Simulation summary

Within r²SCAN+rVV10, BaIr (P63/mmc) is found to have a reflectance (λ = 450 nm) of 37 %, a reflectance (λ = 550 nm) of 36 %, a reflectance (λ = 633 nm) of 37 % and a reflectance (λ = 650 nm) of 39 %.